Simulation summary

r2SCAN+rVV10 run on BCl3 adsorbed on a free monolayer of MoS2, with one top S in 16 missing, coverage 0.72 per nm², intact finished: energy cost of deforming the surface to its adsorbed geometry = 0.00 eV, energy cost of distorting the adsorbate from its free geometry to its adsorbed geometry = 0.00 eV, E_int between the deformed adsorbate and surface = -0.40 eV, dispersion component of the adsorption energy from the nonlocal correlation functional = -0.28 eV, ΔZPE of adsorption = 0.01 eV, largest harmonic wavenumber of the adsorbed species = 943 cm-1
PBEsol on r2SCAN geometries run on GaN (P6₃mc), Ca_Ga at the PSF on the (11-20) plane, displacement vector 1/2[1-101], charge state -1 (remark: not checked against measurements) finished: E_seg at the site nearest the fault plane, negative for binding = -0.438 eV
RPBE//rev-vdW-DF2 run on Ru(0001) with adsorbed O₂ (remark: the same calculation in rev-vdW-DF2 missed its lab check on binding energies; some starts fell apart, so it may be short-lived) finished: adsorption free energy in the harmonic approximation at 200 °C and 10 Pa = 0.79 eV, adsorption free energy in the harmonic approximation at 300 °C and 10 Pa = 1.03 eV, adsorption free energy in the harmonic approximation at 400 °C and 10 Pa = 1.26 eV
PBEsol + Boltzmann transport with a constant relaxation time run on YGa₂ (P6/mmm), crystal structure from r2SCAN (remark: the same calculation in r2SCAN missed its lab check on Hall coefficients for a constant mean free path; the lattice has imaginary phonons at 295 K in one or more functionals) finished: ordinary R_H (B ∥ a, B → 0, 295 K) = 1.81 ×10⁻¹⁰ m³/C, low-field ordinary Hall coefficient R_H at 295 K for B ∥ c = 3.61 ×10⁻¹⁰ m³/C, orientation-averaged normal Hall coefficient at 295 K (low field, negative for n-type conduction) = 2.41 ×10⁻¹⁰ m³/C